Calculated properties

We ran WC on the (100) surface of HgZn4Te5 (space group I-4m2) (4.4 Å film) (remark: doubtful: it includes the strain energy of another functional's geometry) and found that its specific surface energy is 0.32 J/m^2.